Compound, Space group, System, Functional, Result, experimental value
Cu2Al, P-3m1, -, PET-OMAD-S (machine-learned potential), heat of formation -0.20 eV/atom, Cu2Al (γ): formation enthalpy -68.9 kJ/mol
Ba3Au3Ag2, P21/m, "In-for-Ag substitution, site fraction 1/8", r²SCAN, average DOS within approximately ±0.4 eV of the Fermi level 0.490 states/eV per atom, -
Ni4Zn, R-3m, "neutral Zn-on-Ni antisite defect (next to 9 Ni and 3 Zn), periodic cell with 35 atoms", PBEsol, average displacement of first-nearest-neighbor atoms away from the defect site 0.025 angstrom; maximum host-atom displacement Δr_max 0.044 angstrom, -
LaZrNi2Ge2 (11-20) surface, P-3m1, 4.2 Å thick, PBEsol, surface energy 1.67 J/m^2, -